Simulation summary

r2SCAN run on strontium peroxide (space group Cmcm, no. 63) finished: static dielectric constant κ = 6
GW (G0W0 from HSE06) run on Cs2SnBrCl3I2 (space group Fmm2) finished: calculated bandgap = 3.9 eV